Computed values

DFT (PBEsol) predicts that pseudomorphic Ru/Ti(0001) (remark: the same calculation in r2SCAN+rVV10 missed its lab check on wetting; the slab's magnetism may be an artefact; includes a change of the substrate itself) has a per-atom energy of deposited monolayer 1 relative to the unstrained bulk metal (negative if the film wets the substrate) of -0.33 eV, an energy per atom to add ML 2, referenced to strain-free bulk metal of 0.95 eV, a difference in surface energy between the 1 ML-covered and clean substrate, film atoms referenced to the bulk metal of -0.73 J m⁻², a binding energy per atom of the first monolayer relative to free atoms (positive = bound) of 8.10 eV and a ΔE_bury per atom (first ML beneath one substrate layer) of -0.22 eV.

DFT (PBEsol) gives pseudomorphic Ni/V(110) (remark: the same calculation in r2SCAN+rVV10 missed its lab check on wetting) a per-atom energy of deposited monolayer 1 relative to the unstrained bulk metal (negative if the film wets the substrate) of -0.43 eV, an energy per atom to add ML 2, referenced to strain-free bulk metal of 0.35 eV, an energy per atom to add ML 3, referenced to strain-free bulk metal of 0.19 eV, a difference in surface energy between the 1 ML-covered and clean substrate, film atoms referenced to the bulk metal of -1.12 J m⁻², a binding energy per atom of the first monolayer relative to free atoms (positive = bound) of 5.89 eV and a ΔE_bury per atom (first ML beneath one substrate layer) of 0.43 eV.